DFT results

Q: What does DFT (r2SCAN) give for Ag2TcO2F4 [C2/m]?
A: The electron effective mass at 6° from [101] is 0.52 m_0, the electron effective mass along the b axis is 1.6 m_0 and the m_e* along [10−1] is 3.9 m_0.

Q: What does r2SCAN+rVV10 give for rhombohedral RbGaAl2Cl8 [R-3]?
A: The electron eff. mass (ab plane) is 0.66 m_0 and the effective mass of electrons along the crystallographic c axis is 1.1 m_0.

Task: estimate the r2SCAN+rVV10 result for orthorhombic GaSCl [Pmn21].
Answer: electron m* (∥ a) 0.26 m_0, effective mass of electrons along the crystallographic c axis 0.58 m_0 and electron effective mass along the b axis 0.67 m_0

Q: What does DFT (r2SCAN) give for trigonal YMg2MnH8 [P-3m1]?
A: The electron eff. mass (ab plane) is 0.53 m_0 and the effective mass of electrons along the crystallographic c axis is 1.2 m_0.

Task: estimate the r2SCAN+U+rVV10 result for monoclinic CrUI6 [C2/m].
Answer: effective mass of electrons along the crystallographic c axis 1.1 m_0 and electron effective mass along the b axis 26 m_0

Task: estimate the DFT (r2SCAN) result for orthorhombic RbPtO2 [Cmcm].
Answer: effective mass of electrons along the crystallographic c axis 5.8 m_0

Q: What does r2SCAN+rVV10 give for KNa2Tl3Br6 [C2/m]?
A: The effective mass of electrons at an angle of 2° to the crystallographic c axis is 0.53 m_0, the electron effective mass along the b axis is 0.72 m_0 and the electron effective mass at 2° from the normal to the bc plane is 1.8 m_0.

Q: What does r2SCAN+U+rVV10 give for trigonal RbBiMnCl6 [P-31c]?
A: The electron eff. mass (ab plane) is 1.2 m_0 and the effective mass of electrons along the crystallographic c axis is 5.2 m_0.

Q: What does DFT (r2SCAN) give for orthorhombic Sr2BiVO6 [Cmc21]?
A: The electron m* (∥ a) is 6.1 m_0, the effective mass of electrons along the crystallographic c axis is 27 m_0 and the electron effective mass along the b axis is 36 m_0.

Q: What does DFT (r2SCAN) give for orthorhombic KClO3 (chlorate of potash) [Pnma]?
A: The effective mass of electrons along the crystallographic c axis is 2.1 m_0, the electron effective mass along the b axis is 2.9 m_0 and the electron m* (∥ a) is 12 m_0.

Q: What does r2SCAN+rVV10 give for triclinic C12H19N3O2 [P-1]?
A: The electron effective mass at 8° from the normal to the bc plane is 4.2 m_0, the effective mass of electrons at an angle of 6° to the crystallographic b axis is 9.0 m_0 and the effective mass of electrons at an angle of 6° to the normal of the ab plane is 46 m_0.

Q: What does r2SCAN+U give for tetragonal ZnMnO2 [I-42d]?
A: The electron eff. mass (ab plane) is 0.28 m_0 and the effective mass of electrons along the crystallographic c axis is 0.29 m_0.

Task: estimate the r2SCAN+U+rVV10 result for monoclinic MnGa2Br4Cl4 [C2/m].
Answer: electron effective mass at 2° from the normal to the bc plane 0.46 m_0, electron effective mass along the b axis 0.53 m_0 and effective mass of electrons at an angle of 2° to the crystallographic c axis 0.82 m_0

Task: estimate the r2SCAN+rVV10 result for BaZrSe3 [Pnma].
Answer: electron effective mass along the b axis 0.23 m_0, electron m* (∥ a) 0.49 m_0 and effective mass of electrons along the crystallographic c axis 0.53 m_0

Q: What does r2SCAN+rVV10 give for triclinic Rb2SbCl3F2 [P-1]?
A: The m_e* along [1−10] is 0.48 m_0 and the m_e* along [110] is 2.7 m_0.

Task: estimate the DFT (r2SCAN) result for Ba4LuSbO8 [Cmmm].
Answer: electron m* (∥ a) 0.49 m_0, effective mass of electrons along the crystallographic c axis 0.50 m_0 and electron effective mass along the b axis 0.79 m_0

Q: What does r2SCAN+rVV10 give for C12H8Br2S [Pc]?
A: The electron effective mass along the b axis is 4.2 m_0, the effective mass of electrons along the crystallographic c axis is 4.7 m_0 and the electron effective mass perpendicular to the bc plane is 41 m_0.

Task: estimate the r2SCAN+rVV10 result for monoclinic NbOIBr2 [C2].
Answer: effective mass of electrons at an angle of 13° to the crystallographic c axis 2.9 m_0, electron effective mass along the b axis 6.6 m_0 and electron effective mass at 13° from the normal to the bc plane 13 m_0

Q: What does DFT (r2SCAN) give for monoclinic Li4VTe3O12 [P2]?
A: The effective mass of electrons at an angle of 5° to the normal of the ab plane is 4.5 m_0 and the effective mass m_n* for electrons 5° away from the a axis is 31 m_0.

Q: What does DFT (r2SCAN) give for monoclinic LiPSeS2 [C2/m]?
A: The electron effective mass at 10° from the normal to the bc plane is 0.86 m_0, the electron effective mass along the b axis is 1.1 m_0 and the effective mass of electrons at an angle of 10° to the crystallographic c axis is 5.2 m_0.

Q: What does r2SCAN+rVV10 give for Li3BaSr2BiSb2 [Amm2]?
A: The electron m* (∥ a) is 0.15 m_0, the effective mass of electrons along the crystallographic c axis is 0.98 m_0 and the electron effective mass along the b axis is 1.1 m_0.

Task: estimate the r2SCAN+rVV10 result for Ag2CuPdBr6 [P1].
Answer: electron effective mass at 13° from [1−1−1] 4.9 m_0 and effective mass of electrons at an angle of 16° to the crystallographic b axis 9.0 m_0

Task: estimate the r2SCAN+rVV10 result for monoclinic Cs2Nb3O5Cl7 [C2/c].
Answer: electron effective mass along the b axis 8.7 m_0 and effective mass of electrons at an angle of 14° to the crystallographic c axis 18 m_0

Task: estimate the r2SCAN+rVV10 result for monoclinic Tl2LaYS4 [P2/m].
Answer: electron effective mass at 4° from [101] 0.81 m_0, electron effective mass along the b axis 1.4 m_0 and electron effective mass at 9° from [10−1] 1.6 m_0

Task: estimate the r2SCAN+rVV10 result for trigonal FeGa2S4 (iron thiogallate) [P-3m1].
Answer: electron eff. mass (ab plane) 8.7 m_0 and effective mass of electrons along the crystallographic c axis 7.0 m_0

Task: estimate the r2SCAN+rVV10 result for K2HgSnPo4 [I-42m].
Answer: electron eff. mass (ab plane) 0.18 m_0 and effective mass of electrons along the crystallographic c axis 0.21 m_0

Q: What does DFT (r2SCAN) give for tetragonal SrPaNb2O8 [I-4]?
A: The electron eff. mass (ab plane) is 11 m_0 and the effective mass of electrons along the crystallographic c axis is 15 m_0.

Q: What does DFT (r2SCAN) give for monoclinic YAcW2N6 [C2/c]?
A: The effective mass of electrons at an angle of 24° to the crystallographic c axis is 1.9 m_0, the electron effective mass along the b axis is 3.3 m_0 and the electron effective mass at 7° from [101] is 3.5 m_0.

Task: estimate the r2SCAN+U result for monoclinic Li2Cr2PaO7 [Cm].
Answer: electron effective mass at 3° from [101] 2.7 m_0, electron effective mass along the b axis 3.2 m_0 and electron effective mass at 22° from [10−1] 10 m_0

Q: What does r2SCAN+rVV10 give for (H3O)Ga(H5O2)F5·2H2O [Pc]?
A: The electron effective mass along the b axis is 0.53 m_0, the effective mass m_n* for electrons 23° away from the a axis is 0.57 m_0 and the electron effective mass at 7° from [101] is 0.59 m_0.

Task: estimate the r2SCAN+rVV10 result for monoclinic C8H24N7Ta [C2/m].
Answer: effective mass of electrons at an angle of 17° to the normal of the ab plane 17 m_0

Q: What does r2SCAN+U give for ZnGaVO4 [C2/m]?
A: The electron effective mass along the b axis is 2.1 m_0, the effective mass of electrons at an angle of 7° to the crystallographic c axis is 3.8 m_0 and the electron effective mass at 7° from the normal to the bc plane is 28 m_0.